According to r2SCAN on r2SCAN+rVV10 geometries, a surface Ru atom (bonded to H, 6 Al and 4 Ru; level with the adsorbate-free surface's top heavy atom; one of 2 alike) beside reacted SiH3 (split into SiH (on Ru) and 2 × H (on Ru)) on clean (110) surface of RuAl (adsorption density 1.00 nm⁻²) (remark: other products may be lower) has an initial-state Bader charge of Ru (no core hole) of -1.65 e and a q$_{Bader}$(Ru) with the core hole (hole charge included) of -1.50 e.

According to r2SCAN, polar orthorhombic (Pca21) Hf$_{0.5}$Zr$_{0.5}$O$_{2}$ with Al on 18.8% of the cation sites and compensating vacancies on 4.69% of the O sites (mechanically free, single Hf$_{13}$Zr$_{13}$Al$_{6}$O$_{61}$ SQS, monodomain, long axis as 1, polarization as 3, sign of P taken from the fluorite reference) (remark: not checked against measurements) has an elastic constant C$_{44}$ of 77 GPa, an elastic constant C$_{55}$ of 65 GPa and an elastic constant C$_{66}$ of 88 GPa.

According to transition-state theory on HSE06-D3(BJ)//r2SCAN+rVV10, the reaction N-H* + MoO2Cl2 → N-MoO2Cl* + HCl at a full inhibitor layer of benzenethiol (bound by PhSH + NH2* → C6H5S* + NH3; 3.4 per nm²), less one molecule per cell, on a-Si$_{3}$N$_{4}$ with an areal density of 4.3 per nm² for NH$_{2}$ and 4.3 per nm² for NH (lateral cell area 1.16 nm², under 10 Pa of gas) (remark: not checked against measurements; its edge-sharing tetrahedra may be unusually reactive; one patch of a glass that a learned potential made; the slab has a lower form; with estimated vibrations) has an Arrhenius activation energy of the surface reaction starting from the adsorbed state at 400 °C of 1.36 eV, a log k (base 10, k in s⁻¹) for the surface reaction from the adsorbed state at 400 °C of 3.0 and a log10 of the reactive sticking coefficient at 400 °C of -4.7.

According to transition-state theory on HSE06-D3(BJ)//r2SCAN+rVV10, diethyl disulfide adsorbed on amorphous HfO2 with 6.7 OH per nm² (1.19 nm² cell) (remark: not checked against measurements; one patch of a glass that a learned potential made) has a k$_{B}$ T² d ln k$_{des}$/dT for molecular desorption at 250 °C of 1.35 eV, a log10 of the rate coefficient for molecular desorption in s⁻¹ at 150 °C of 1.1, a log10 of the rate coefficient for molecular desorption in s⁻¹ at 250 °C of 4.2, a log10 of the rate coefficient for molecular desorption in s⁻¹ at 350 °C of 6.3 and a log10 of the rate coefficient for molecular desorption in s⁻¹ at 450 °C of 7.8.

At the HSE06 on r2SCAN+rVV10 geometries level, aluminum- and cerium-doped Pca2_1 Hf$_{0.5}$Zr$_{0.5}$O$_{2}$ with the two dopants on 6.25% and 3.12% of the cation sites respectively and 1.56% of the O sites vacant for charge compensation (σ = 0, Zr$_{15}$Hf$_{14}$Al$_{2}$CeO$_{63}$ SQS (one configuration), homogeneous P reversal through P4_2/nmc) (remark: the tetragonal structure is distorted) shows a calculated electronic band gap (at the transition state) of 3.76 eV.

According to LC-ωPBE-D3(BJ)/SMD//B3LYP-D4, the aqueous cleavage of the Al-O bond of Al(OH)2(H2O)-OSi(OH)3 (a cluster model of a silicate of Al) by water (helped by NH3) (3 further explicit waters, etchant at 1 mol/L, hydrolysis) (remark: this method missed its lab check; the change with temperature is unreliable; the metal has fewer neighbors than in many solids, so may react far more easily than its film; the metal may hold too few waters; ωB97M-V's barriers on metals are below measured ones; forms with a further bridge, which can be much lower, were left out) has a log10 of the pseudo-first-order Eyring rate constant per bond in s⁻¹ at 80 °C and 1 mol/L etchant of 0.6.

At the r2SCAN level, an O atom (bonded to 1 In and 2 Ga; 1.74 Å from the defect) at interstitial H (charge +1; as a hydroxyl; nearest metals Zn at 2.3 Å, Zn at 2.5 Å, Ga at 2.5 Å, In at 2.9 Å and Ga at 3.0 Å) in amorphous InGaZnO_x (In/Ga/Zn molar ratio 1/1/2) (remark: such values missed their lab check; a learned potential made the glass) shows a ¹⁷O quadrupole coupling constant (C_Q) of -3.86 MHz and an electric field gradient asymmetry parameter of 0.44.

According to HSE06, the Si vacancy in 3C-SiC (3C polytype, charge -1, spin 3/2, about Td symmetry, nucleus: Si with 4 C at 1.89 Å, 3.46 Å from the atom with the most spin, mean of 12 alike) (remark: the isotropic part lacks core polarization) has a smallest-magnitude principal value of the ²⁹Si hyperfine tensor of 0.11 MHz, a ²⁹Si principal hyperfine coupling constant (intermediate in magnitude) of 0.53 MHz and a ²⁹Si HF tensor principal value A$_{ii}$ (largest in magnitude) of 0.60 MHz.

At the PBE0-D3(BJ)/SMD//B3LYP-D4 level, the reaction of HF with SiH(SiH$_{3}$)$_{2}$–GeH$_{3}$ (model compound for SiGe) that cleaves the Si–Ge linkage in aqueous solution (explicit solvation by 3 further H2O, 1 mol dm⁻³ etchant, by an associative mechanism) (remark: this method missed its lab check) shows a Gibbs free energy of association of the separated reactants into the reactant complex at 25 °C of 29.8 kJ mol⁻¹, a Gibbs free energy of the first intermediate (adduct) relative to the separated reactants at 25 °C of 80.5 kJ mol⁻¹, a relative Gibbs energy ΔG of INT2 (bond cleaved, incoming group bound to the central atom, 25 °C, separated reactants as zero) of 110.2 kJ mol⁻¹ and a ΔG of the product complex vs. separated reactants (25 °C) of -0.2 kJ mol⁻¹.

At the ωB97M-V/C-PCM//B3LYP-D4 level, the aqueous cleavage of the Ge-Ge bond of Ge(GeH3)(OH)2-GeH3 (a cluster model of germanium) by OH⁻ with N(CH3)4⁺ (3 further explicit waters, etchant at 1 mol/L, its parts already together, associative path) (remark: this method missed its lab check; ωB97M-V's barriers for Ge and SiGe are far above those from measured etch rates) shows an activation free energy at 25 °C (largest rise from the reactants or any earlier minimum) of 48.6 kJ mol⁻¹ and a log10 of the reaction rate per bond in 1/s from the Eyring equation at 25 °C with the preassociated etchant complex at 1 M of 4.3.

According to r2SCAN-D4//ωB97X-D3(BJ), the bimolecular gas-phase exchange BCl$_{3}$ + SiH$_{4}$ → BHCl$_{2}$ + SiH$_{3}$Cl (remark: not checked against measurements) has a singlet TS enthalpy relative to isolated reactants (T = 298 K) of 92.5 kJ mol⁻¹.

According to LAK + Landauer transport, Al at the Σ5 (210)[001] symmetric tilt grain boundary in fcc Cu (substituting for Cu, 1.17 solute atoms per nm²) (remark: the same calculation in r2SCAN missed its lab check on pure metals' clean boundaries; may not be converged) has a solute contribution to the specific grain boundary resistance of -0.009 fΩ m², a specific resistance of 0.136 fΩ m², a mean electron reflectance of 13.6 % and a Landauer–Büttiker conductance per unit area of 0.9971 ×10¹⁵ S/m².